DFT results

Compound	Symmetry	System	Theory	Remark	Result
α-Al<sub>2</sub>O<sub>3</sub>	R-3c	silicon on the aluminum site, μ<sub>tot</sub>(q = -1) = 0 μB, μ<sub>tot</sub>(q = -2) = 1 μB	HSE06	it has rearranged away from the named sites	configuration coordinate displacement ΔQ for the -1/-2 transition 3.45 amu^½ Å; largest single-atom relaxation between charge states -1 and -2 0.40 Å
amorphous indium zinc oxide with an atomic In:Zn ratio of 1:3	-	Zn atom (bonded to 4 O; 3.93 Å from the defect) at an O vacancy with one H 4.1 Å away (charge -1; as H on metal; the missing O was bonded to 1 In and 3 Zn; the metals nearest to the vacant site are In at 1.4 Å, Zn at 1.8 Å, Zn at 2.1 Å, Zn at 2.7 Å and Zn at 3.3 Å)	LAK on r2SCAN geometries	such values missed their lab check; a learned potential made the glass; it may ionize in a larger cell; metals trap two of the electrons, and in HSE06 such forms are almost never as stable as charge +1	C_Q (e²qQ/h) of ⁶⁷Zn 16.3 MHz
3C-SiC	-	vanadium on the silicon site, lowest-energy structure taken separately for each charge	r²SCAN	not checked against measurements	defect relaxation volume in charge state +1 at E<sub>F</sub> = E<sub>VBM</sub> 2.1 Å3; relaxation volume in charge state +1 with the Fermi level at the conduction band minimum 1.6 Å3; dΔE_f/dε for (001) in-plane biaxial strain (positive in tension), q = +1, ε<sub>F</sub> = 0 at the VBM -40 meV/%; first derivative of the defect formation energy with respect to tensile strain, [110] uniaxial stress, q = +1, Fermi level pinned at the top of the valence band -21 meV/%
Si3Ge (P-4m2) with Ga on 1.56% of the Ge sites (1.9×10²⁰ cm⁻³)	-	ordered alloy, periodic array of neutral dopants, at the undoped r2SCAN lattice, no spin-orbit coupling	LAK on r2SCAN geometries	not checked against measurements	hole Fermi energy (E<sub>v</sub> − E<sub>F</sub>) with the acceptors replaced by host atoms and their holes compensated by jellium 0.120 eV
reaction MoHCp(CO)3* → MoHCp(CO)2* + CO* on Mo(110) precovered with 11.4 H per nm²	-	surface cell area 1.75 nm²	harmonic transition-state theory on optB88-vdW//rev-vdW-DF2	the same calculation in rev-vdW-DF2 missed its lab check on clean surfaces' barriers; it may split as it lands; the saddle has no imaginary mode on a rigid slab; DFT didn't follow the whole path; the saddle is mainly another motion than the bond's breaking; may be too fast, as any rise to the separated fragments isn't counted	lg(k<sub>fwd</sub>/s⁻¹) at 200 °C 12.3; lg(k<sub>fwd</sub>/s⁻¹) at 300 °C 12.5; lg(k<sub>fwd</sub>/s⁻¹) at 400 °C 12.6
amorphous SiO<sub>2</sub> with a surface OH density of 4.1 nm⁻²	-	reaction O-H* + SiMe(NMe2)3 → O-SiMe(NMe2)2* + HNMe2 (first ligand exchange), 1.45 nm² supercell	r2SCAN+rVV10	one patch of a glass that a learned potential made; charges from the smooth valence density	Bader charge on the reacting O atom in the transition state -1.56 e; Bader charge on the reacting H atom in the transition state 0.54 e; Bader charge on the reacting Si atom in the transition state 2.98 e; Bader charge on the reacting N atom in the transition state -1.40 e
amorphous gallium zinc oxide with an atomic Ga:Zn ratio of 5:1	-	O atom (bonded to 4 Ga at 1.96 to 2.15 Å), quenched, defect-free, sample ID 3	HSE06 on r2SCAN geometries	such values missed their lab check; a learned potential made the glass	¹⁷O QCC (C_Q) 1.90 MHz
pristine Ge(100) in the p(2×2) buckled-dimer reconstruction after an uptake of 1.6 HF nm⁻²	-	recoil ejection of F from the surface, outermost F atom with 1 F-Ge bond to the surface, recoil along the outward surface normal, 1.28 nm² cell, 0 K	PBEsol on r2SCAN geometries	the same calculation in r2SCAN missed its lab check on differences between elements' cohesive energies	unrelaxed removal energy of neutral F (all atoms fixed) 5.22 eV
luzonite Ga<sub>3</sub>AlAs<sub>4</sub>	-	gold on the gallium site, ordered phase of the alloy	r2SCAN with HSE06 band edges	a lower state may be missing	maximum stable charge state 0.00 e
clean (-111)-oriented monoclinic ZrO<sub>2</sub> surface	-	surface Zr atom (bonded to 6 O, and to N of the adsorbate; 1.2 Å below the adsorbate-free surface's top heavy atom) beside reacted Ta(NtBu)(NEt2)3 (split into C12H29N3Ta (on O and Zr) and C4H10N (on Zr)), surface concentration Γ = 0.56 nm⁻²	r2SCAN on r2SCAN+rVV10 geometries	other products may be lower	net Bader charge of the zirconium atom in the ground state 2.60 e; QTAIM charge of Zr in the presence of the core hole, including the hole's charge 2.60 e
MoSi2	I4/mmm	Be migration by the vacancy mechanism, on Si's site, paired with a vacancy of Si	r²SCAN	-	Bader charge of Be in the lowest-energy configuration 1.42 e; m_Be, lowest-energy state 0 Bohr magnetons; relaxation volume in the lowest-energy state -4.7 Å3; shortest Be–Si interatomic distance in the most stable configuration 2.48 Å; shortest Be–Mo interatomic distance in the most stable configuration 2.61 Å
diamond (C)	-	hydrogen interstitial next to substitutional magnesium, lowest-energy structure taken separately for each charge	r²SCAN	the spin is unsure	lowest principal value of the defect elastic dipole, q = +1, Fermi energy at the valence-band maximum (expansion positive) 31.9 eV; middle eigenvalue of the elastic dipole tensor, charge state +1, E<sub>F</sub> at the valence band maximum (positive for lattice expansion) 40.3 eV; elastic dipole tensor, max. principal value (q = +1, E<sub>F</sub> at VBM, > 0 for expansion) 40.3 eV
Hf substituted at the W position in non-crystalline W<sub>50</sub>Si<sub>20</sub>N<sub>30</sub>	-	site average	r²SCAN	not checked against measurements; a learned potential made the glass; some hops end in hardly any well; sites were chosen for an easy hop of the host's atom	vacancy exchange barrier with a neighboring W vacancy 0.91 eV
an N dangling bond (backed by three Ga) with added F near the interface of SiO2 on the polar faces of Al0.25Ga0.75N	-	1.1 Å into the Al0.25Ga0.75N from interface 2, the N face, (000-1), of Al0.25Ga0.75N against SiO2	HSE06	one site in one model; shallow levels aren't counted; a lower structure may be missing; the passivant doesn't stay bonded at the defect; the defect moves or rebonds away from this site; a nearby site is lower; a lower state of another sort isn't counted	stable charge state at the VBM of Al<sub>0.25</sub>Ga<sub>0.75</sub>N 0.00 e; equilibrium charge state with E<sub>F</sub> at the conduction band edge of Al<sub>0.25</sub>Ga<sub>0.75</sub>N -2 e
a-HfO<sub>2</sub> surface at a coverage of 6.7 F atoms per nm²	-	band of the Hf-F stretch of F bonded to two Hf (3 modes per cell), cell area 1.2 nm²	r2SCAN+rVV10	not checked against measurements; one small patch, and a learned potential made the glass; less sure, as it couples to atoms that were held	infrared intensity per cell for polarization perpendicular to the surface 71 km/mol
ScAl	Pm-3m	manganese on the scandium site	r²SCAN	-	partial charge on manganese from Bader analysis -0.24 e; atomic magnetic moment of manganese 3.73 Bohr magnetons; V<sub>rel</sub> -7.9 Å3; minimum Mn-Al distance 2.76 Å; minimum Mn-Sc distance 3.38 Å
Mg3CdTe4	P-43m	Ru on Cd's site, an ordered alloy, in the growth that favours it most, with chemical potentials relative to the elements of 0 eV for Ru and -0.41 eV for Cd	r2SCAN+rVV10 with HSE06 band edges	an unsure finite-size correction; not checked against measurements	defect formation energy at the valence band maximum (q = +3) 2.15 eV
Ge4SeS3	P-1	Cu on Ge's site, an ordered alloy, on the 2i site with 2 S + 1 Se neighbours at a mean 2.48 Å, in the growth that favours it most, with chemical potentials relative to the elements of -0.37 eV for Cu and 0 eV for Ge	r2SCAN+rVV10 with HSE06 band edges	not checked against measurements	defect formation energy at the valence band maximum (q = 0) 1.03 eV; defect formation energy at the valence band maximum (q = -1) 1.28 eV; defect formation energy at the valence band maximum (q = -2) 3.17 eV; defect formation energy at the valence band maximum (q = -3) 4.25 eV; formation energy (E<sub>F</sub> = E<sub>g</sub>/2) 0.47 eV
ferroelectric Pca2_1 Hf<sub>0.5</sub>Zr<sub>0.5</sub>O<sub>2</sub>(001) film sandwiched between Ti-terminated TiN(111) electrodes under short-circuit conditions	-	8 cation planes thick, ordered alloy, rock-salt TiN strained to fit the film, abrupt single-domain model, polarization counted from cubic fluorite, with 1/2 O removed and 1/2 N added for each outermost cation at its top interface, at the bottom electrode	TASK on r2SCAN+rVV10 geometries	the same calculation in r2SCAN+rVV10 missed its lab check; includes any change in the interface's bonding	change in the interfacial barrier E<sub>C</sub> − E<sub>F</sub> on ferroelectric switching (P away from minus toward the electrode) 0.68 eV
rutile (TiO<sub>2</sub>)	-	platinum on the titanium site, charge state 0	r²SCAN	-	q<sub>Bader</sub>(O) averaged over 6 atoms 2.0 Å from the defect center -1.04 e; q<sub>Bader</sub>(Ti) averaged over 2 atoms 3.0 Å from the defect center 2.34 e; q<sub>Bader</sub>(O) averaged over 4 atoms 3.5 Å from the defect center -1.17 e; q<sub>Bader</sub>(O) averaged over 3 atoms 3.6 Å from the defect center -1.17 e; q<sub>Bader</sub>(Ti) averaged over 2 atoms 3.6 Å from the defect center 2.33 e
bare Ta(110)	-	C atom (in C2H5N; bonded to 2 H and N, and to 2 Ta of the surface) of reacted SiMe2(NMe2)2 (split into C4H12NSi (on Ta), C2H5N (on Ta) and H (on Ta)), coverage 0.81 per nm²	RPBE ΔSCF on r2SCAN+rVV10 geometries	not checked against measurements; other products may be lower	vacuum-referenced C 1s binding-energy shift (work function of the adsorbate-free surface added) vs. gas-phase SiMe2(NMe2)2 (C bonded to 3 H and N) -1.45 eV
Sb-doped AlN (P63mc, 2.78% of N sites substituted, 1.3×10²¹ cm⁻³)	-	periodic dopants in charge state q = 0, undoped lattice parameters from r2SCAN, w/o SOC	HSE06 on r2SCAN geometries	not checked against measurements; other states lie between the host-like edges	calculated lowest unoccupied minus highest occupied band energy in the doped supercell over the k-point set 3.414 eV
TiN	Fm-3m	open step (edge ∥ [11-2]) on the (111) surface (N termination), no reconstruction, monolayer-high	LDA on rescaled PBEsol geometries	not checked against measurements; may include a rearrangement that the flat terrace's cell can't make; the unreconstructed terrace may be unstable against steps; fitted to a few narrow terraces	step-step interaction coefficient A (energy per unit length A/w², terrace width w) 3345 meV Å
Rh interstitial in a-La<sub>2</sub>Si<sub>2</sub>O<sub>7</sub>	-	q = +3, E<sub>F</sub> = E<sub>g</sub>/2 above the VBM, average of the lowest-energy sites of all cells	r²SCAN	not checked against measurements; a learned potential made the glass	insertion energy relative to bulk Rh 3.66 eV; insertion energy relative to an isolated Rh atom -1.75 eV
SiHCl<sub>3</sub>* dissociation to SiCl<sub>3</sub>* and H* on the Ni/Si-terminated NiSi(111) surface at a preadsorbed Cl coverage of 6.9 nm⁻²	-	surface cell area 1.16 nm²	RPBE//rev-vdW-DF2	the barrier may be too high, as the path starts above the reactants' lowest state; the layer rearranges into a higher form than its reference, and a lower one may exist; it binds differently on the clean surface	transition-state energy relative to that on the clean surface, both referenced to the gas phase 1.47 eV
the reaction HCHO* → HCO* + H* on Ir(111) precovered with 2.9 PF3 per nm²	-	1.03 nm² cell	r2SCAN+rVV10//rev-vdW-DF2	the same calculation in rev-vdW-DF2 missed its lab check on clean surfaces' barriers; any barrier to entering the layer is left out; the saddle is mainly another motion than the bond's breaking	transition-state energy referenced to the vapour-phase reactant -1.15 eV
Si<sub>46</sub>N<sub>32</sub>C<sub>26</sub>H<sub>28</sub> model of a-SiCN:H at 21 at% H	-	reaction Si-H + H2 → Si-H + H2 of one molecule with one Si-H bond, attack at Si bearing 1 H, 2 N and 1 C, leaving H attached to 1 Si, at one 1.47 Å bond selected for a low-energy TS	r2SCAN+rVV10	not checked against measurements; the glass is a bond-switching model; this glass's gap and easiest reactions may be those of defects	relative energy ΔE of the reactant complex (free gas + empty glass = 0) 0.87 eV
CoSi	P2<sub>1</sub>3	B20 structure, relaxed tension in the [111] direction	PBEsol	not checked against measurements	engineering tensile strain at peak stress 25 %
amorphous indium gallium oxide with an atomic In:Ga ratio of 2:1	-	In atom (bonded to 5 O; to 6 O without the defect; 2.54 Å from the defect) at an O vacancy holding one H (charge +1; as H on metal; the missing O was bonded to 4 In; nearest metals In at 2.1 Å, In at 2.1 Å, In at 2.4 Å, In at 2.5 Å and Ga at 3.4 Å)	LAK on r2SCAN geometries	such values missed their lab check, which had only other elements; a learned potential made the glass	¹¹⁵In nuclear quadrupole coupling constant (C_Q) 317 MHz
PtAl<sub>2</sub>	Fm-3m	bound S–vacancy pair, with the vacancy on the Pt site,, sulfur with 8 Al in its first coordination shell	RPBE on rescaled r2SCAN geometries	not checked against measurements; the lowest interstitial has a host atom off its site, which may take a high barrier to reach; in the undisturbed crystal it would dissolve less, bind to vacancies much more strongly and perhaps move faster	E<sub>b</sub> of interstitial S to the vacancy (no ZPE, E<sub>b</sub> > 0 for attraction) 2.26 eV; S–vacancy binding energy (relative to interstitial S, positive for attraction, with r2SCAN ZPE correction) 2.27 eV
amorphous Al<sub>2</sub>O<sub>3</sub> with an amorphous HfO<sub>2</sub> overlayer	-	Hf atom (bonded to 1 H at 1.99 Å and 6 O at 2.09 to 2.20 Å; bonded to the added H; 1.4 Å into the amorphous HfO2 from the interface) at an O vacancy with added H (charge -1; 0.3 Å into the amorphous HfO2 from the interface) in a stack	HSE06 ΔSCF	atoms' shifts narrowly missed their lab check; one small model of the interface; includes a wider rearrangement of the stack; the frozen core made Hf's shifts 21% too large in test molecules	Hf 4f CLS vs. mean BE inside defect-free a-HfO<sub>2</sub> -0.26 eV
amorphous multicomponent oxide with In, Ga and Zn cations in a mole ratio of 3:1:1	-	O atom (bonded to 2 In, 1 Ga and 1 Zn; to 2 In and 1 Ga without the defect; 3.87 Å from the defect) at interstitial H (charge +1; as a hydroxyl; nearest metals Zn at 2.3 Å, In at 2.6 Å, In at 2.6 Å, In at 2.6 Å and In at 3.0 Å)	r²SCAN	such values missed their lab check; a learned potential made the glass; the structure isn't a minimum in HSE06; includes a lasting rearrangement of the glass	¹⁷O QCC (C_Q) -2.89 MHz; quadrupolar asymmetry 0.57